Computed values

compound  space group  theory  electron band mass [m_0]
tetragonal ordered Cd₀.₄Zn₀.₆Te  No. 119  DFT (PBEsol)  0.07